Simulation summary

r²SCAN+rVV10 gives the etch step (*O)(*Si)(*SiH)SiF + HF(g) + H2O(g) → (*O)(*SiH)SiF2 + *SiH + H2O(g) (HF breaking the Si-Si back bond, with H2O as the proton's relay; O inserted in one of its back bonds) on H-terminated Si(100)-(2×1) (one H per dimer atom) (1.18 nm² cell) (remark: its k-points omit Γ, so the gap may be too wide) a computed gap of the thin slab with its surface states (before the step) of 1.85 eV and a computed gap of the thin slab with its surface states (after the step, with any gaseous product gone) of 1.89 eV. HSE06-D3(BJ)//r²SCAN+rVV10 predicts that the reaction O-AlCl2* + OH → O-AlCl(OH)* + Cl (ligand's substitution by a radical; following O-H* + AlCl3 → O-AlCl2* + HCl; the grafted Al is bonded to one O and one OH of the surface) on low-cristobalite SiO2(101) carrying 4.9 single (Q³) SiOH groups per 100 Å² (1.63 nm² cell) has a computed gap of the thin slab with its surface states (before the step) of 7.32 eV, a highest occupied level of the slab (before the step, relative to vacuum) of -9.05 eV, a lowest unoccupied level of the slab (before the step, relative to vacuum) of -1.73 eV, a computed gap of the thin slab with its surface states (at the transition state) of 3.23 eV, a computed gap of the thin slab with its surface states (after the step, with any gaseous product gone) of 7.27 eV and a highest occupied level of the slab (after the step, with any gaseous product gone, relative to vacuum) of -8.77 eV.